DFT results

crystal	space group	functional	remark	mixing energy relative to GaTe and AlTe in the Fm-3m structure [meV per atom]
AlGaTe₂	P4/mmm	AM05	doubtful	-7.841